DFT results

In3Na (Fm-3m)
functional: PET-OMat-S (machine-learned potential)
remark: doubtful: the cell and its end members may not have kept one structure
energy of mixing from Na and In in the Im-3m structure: -113.7 meV/atom

InNa (Pm-3m)
functional: PET-OMat-S (machine-learned potential)
energy of mixing from Na and In in the Im-3m structure: -75.97 meV/atom